Computed values

crystal & symmetry & case & theory & remark & result \\
\hline
(110) KRb2OCl surface & Cmcm & 15.8 Å film & DFT-HSE06 & - & calculated direct gap Eg,dir 1.771 eV \\
Pt3SnSe8 & P-3m1 & - & HISS & doubtful: the average over energy may be far from the value at the Fermi level itself, and can even change the other way & average DOS within approximately ±0.4 eV of the Fermi level 0.052 states/eV per atom \\
Ca2SrBaSb2O & I4mm & - & DFT (LDA) & doubtful: it includes the strain energy of another functional's geometry & formation energy per atom -1.81 eV per atom \\
Cu2SrSe2 & P-3m1 & - & DFT-PBEsol & - & formation energy per atom -0.84 eV per atom \\